Simulation summary

r2SCAN gives the (12-32) surface plane of Al3RhTb2 (space group R-3m, No. 166) a surface formation energy of 1.5 J/m2.
r2SCAN predicts that GeO5PbSr (space group C2/c, No. 15) has a theoretical VBM–CBM gap of 1.9 eV.